Computed values

| Formula | Symmetry | Method | Remark | Energy of formation [eV/atom] | measured |
|---|---|---|---|---|---|
| FeRbCs₂F₆ | I4/m | DFT (PBEsol) | - | -2.63 | - |
| Ga₅NAs₃Sb | R3m | DFT (r2SCAN) | - | -0.20 | - |
| ZrCo₆Si₄ | P-6m2 | hybrid DFT (HSE06) | doubtful: it includes the strain energy of another functional's geometry | -0.39 | - |
| Sn₂In₇ | P-31m | DFT (LDA) | doubtful: it includes the strain energy of another functional's geometry | 0.03 | - |
| SiGe₂C | P3m1 | mBEEF | doubtful: it includes the strain energy of another functional's geometry | 0.99 | - |
| TiPbO₃ | Amm2 | MACE-MPA-0 (machine-learned potential) | - | -2.46 | TiPbO3 (P4mm): formation enthalpy = -1195 kJ/mol (298 K) |
| Ga3In4As4Sb3 | R3m | SG4 | doubtful: it includes the strain energy of another functional's geometry | -0.12 | - |
| MnTiH6 | R-3m | DFT (PBEsol) | - | 0.03 | - |